{"formula": "FeRhPd2", "sg": "P4/mmm, tetragonal", "xc": "PET-OMat-S (machine-learned potential)", "formation energy [eV/atom]": -0.03}